Calculated properties

Task: estimate the binary-encounter-Bethe (BEB) theory on G0W0 levels//ωB97X-D3(BJ) result for gaseous EtC≡CEt (name: 3-hexyne) (remark: not checked against measurements).
Answer: total ionization cross section at an incident electron energy of 10 eV 0.105 Å², total ionization cross section at an incident electron energy of 12 eV 0.694 Å², total ionization cross section at an incident electron energy of 15 eV 2.16 Å², total ionization cross section at an incident electron energy of 20 eV 5.77 Å², total ionization cross section at an incident electron energy of 30 eV 11.1 Å² and total ionization cross section at an incident electron energy of 50 eV 15.3 Å²

Q: What does binary-encounter-Bethe (BEB) theory on G0W0 levels//ωB97X-D3(BJ) give for gaseous GeCl2(NMe2) (name: dichloro(dimethylamido)germanium) (remark: not checked against measurements)?
A: The total ionization cross section at an incident electron energy of 10 eV is 0.200 Å², the total ionization cross section at an incident electron energy of 12 eV is 0.773 Å², the total ionization cross section at an incident electron energy of 15 eV is 2.99 Å², the total ionization cross section at an incident electron energy of 20 eV is 7.34 Å², the total ionization cross section at an incident electron energy of 30 eV is 13.4 Å² and the total ionization cross section at an incident electron energy of 50 eV is 18.0 Å².

Task: estimate the binary-encounter-Bethe (BEB) theory on G0W0 levels//ωB97X-D3(BJ) result for gaseous ZrI4 (name: zirconium tetraiodide) (remark: not checked against measurements).
Answer: total ionization cross section at an incident electron energy of 10 eV 0.155 Å², total ionization cross section at an incident electron energy of 12 eV 2.81 Å², total ionization cross section at an incident electron energy of 15 eV 8.50 Å², total ionization cross section at an incident electron energy of 20 eV 15.3 Å², total ionization cross section at an incident electron energy of 30 eV 22.8 Å² and total ionization cross section at an incident electron energy of 50 eV 26.5 Å²

Q: What does binary-encounter-Bethe (BEB) theory on G0W0 levels//ωB97X-D3(BJ) give for gaseous NbCl3 (name: niobium trichloride) (remark: not checked against measurements)?
A: The total ionization cross section at an incident electron energy of 10 eV is 0.209 Å², the total ionization cross section at an incident electron energy of 12 eV is 0.531 Å², the total ionization cross section at an incident electron energy of 15 eV is 2.60 Å², the total ionization cross section at an incident electron energy of 20 eV is 6.45 Å², the total ionization cross section at an incident electron energy of 30 eV is 11.2 Å² and the total ionization cross section at an incident electron energy of 50 eV is 14.6 Å².

Q: What does binary-encounter-Bethe (BEB) theory on G0W0 levels//ωB97X-D3(BJ) give for gaseous Ti(OMe)4(OMe2) (name: (dimethyl ether)tetramethoxotitanium) (remark: not checked against measurements)?
A: The total ionization cross section at an incident electron energy of 10 eV is 0.0694 Å², the total ionization cross section at an incident electron energy of 12 eV is 1.33 Å², the total ionization cross section at an incident electron energy of 15 eV is 3.98 Å², the total ionization cross section at an incident electron energy of 20 eV is 10.8 Å², the total ionization cross section at an incident electron energy of 30 eV is 20.9 Å² and the total ionization cross section at an incident electron energy of 50 eV is 29.8 Å².

Task: estimate the binary-encounter-Bethe (BEB) theory on G0W0 levels//ωB97X-D3(BJ) result for gaseous Mo(CO)3 (name: tricarbonylmolybdenum) (remark: not checked against measurements).
Answer: total ionization cross section at an incident electron energy of 10 eV 0.928 Å², total ionization cross section at an incident electron energy of 12 eV 1.88 Å², total ionization cross section at an incident electron energy of 15 eV 3.19 Å², total ionization cross section at an incident electron energy of 20 eV 6.45 Å², total ionization cross section at an incident electron energy of 30 eV 11.0 Å² and total ionization cross section at an incident electron energy of 50 eV 14.9 Å²

Task: estimate the binary-encounter-Bethe (BEB) theory on G0W0 levels//ωB97X-D3(BJ) result for gaseous WCl2Br2 (name: dibromodichlorotungsten) (remark: not checked against measurements).
Answer: total ionization cross section at an incident electron energy of 10 eV 0.308 Å², total ionization cross section at an incident electron energy of 12 eV 0.913 Å², total ionization cross section at an incident electron energy of 15 eV 3.91 Å², total ionization cross section at an incident electron energy of 20 eV 9.18 Å², total ionization cross section at an incident electron energy of 30 eV 15.5 Å² and total ionization cross section at an incident electron energy of 50 eV 19.9 Å²

Task: estimate the binary-encounter-Bethe (BEB) theory on G0W0 levels//ωB97X-D3(BJ) result for gaseous Zr(NMe2)3(OSiH3) (name: tris(dimethylamido)(siloxo)zirconium) (remark: not checked against measurements).
Answer: total ionization cross section at an incident electron energy of 10 eV 0.896 Å², total ionization cross section at an incident electron energy of 12 eV 2.42 Å², total ionization cross section at an incident electron energy of 15 eV 6.10 Å², total ionization cross section at an incident electron energy of 20 eV 14.4 Å², total ionization cross section at an incident electron energy of 30 eV 26.0 Å² and total ionization cross section at an incident electron energy of 50 eV 35.3 Å²

Q: What does binary-encounter-Bethe (BEB) theory on G0W0 levels//ωB97X-D3(BJ) give for gaseous SO(OH) (name: hydroxooxosulfur) (remark: not checked against measurements)?
A: The total ionization cross section at an incident electron energy of 10 eV is 0.0488 Å², the total ionization cross section at an incident electron energy of 12 eV is 0.178 Å², the total ionization cross section at an incident electron energy of 15 eV is 0.623 Å², the total ionization cross section at an incident electron energy of 20 eV is 1.85 Å², the total ionization cross section at an incident electron energy of 30 eV is 3.89 Å² and the total ionization cross section at an incident electron energy of 50 eV is 5.84 Å².

Task: estimate the binary-encounter-Bethe (BEB) theory on G0W0 levels//ωB97X-D3(BJ) result for gaseous Mo(O)H2 (name: dihydridooxomolybdenum) (remark: not checked against measurements).
Answer: total ionization cross section at an incident electron energy of 10 eV 0.0292 Å², total ionization cross section at an incident electron energy of 12 eV 0.385 Å², total ionization cross section at an incident electron energy of 15 eV 1.41 Å², total ionization cross section at an incident electron energy of 20 eV 3.26 Å², total ionization cross section at an incident electron energy of 30 eV 5.50 Å² and total ionization cross section at an incident electron energy of 50 eV 7.16 Å²

Q: What does binary-encounter-Bethe (BEB) theory on G0W0 levels//ωB97X-D3(BJ) give for gaseous Se(NEtMe)2 (name: bis(ethylmethylamido)selenium) (remark: not checked against measurements)?
A: The total ionization cross section at an incident electron energy of 10 eV is 0.818 Å², the total ionization cross section at an incident electron energy of 12 eV is 1.98 Å², the total ionization cross section at an incident electron energy of 15 eV is 4.74 Å², the total ionization cross section at an incident electron energy of 20 eV is 10.8 Å², the total ionization cross section at an incident electron energy of 30 eV is 19.6 Å² and the total ionization cross section at an incident electron energy of 50 eV is 26.4 Å².

Q: What does binary-encounter-Bethe (BEB) theory on Hartree-Fock orbitals with an ωB97M-V threshold give for gaseous VOF (name: fluorooxovanadium) (remark: not checked against measurements)?
A: The total ionization cross section at an incident electron energy of 10 eV is 0.0248 Å², the total ionization cross section at an incident electron energy of 12 eV is 0.140 Å² and the total ionization cross section at an incident electron energy of 15 eV is 0.607 Å².